Computed values

compound & space group & system & theory & calculated lowest direct band-gap energy E_dir [eV] & experiment \\
\hline
cubic BaTiO3 & Pm-3m & -2.4% uniaxial strain along [110] & TPSS & 1.813 & unstrained BaTiO3 (Pm-3m): band gap = 3.41 eV (thermal gap from high-temperature equilibrium conductivity (above 600 C), conductivity minimum vs PO2) \\
SnSi5C6 & P3m1, trigonal & -4.5% biaxial strain in the (0001) plane & GLLB-SC & 1.944 & - \\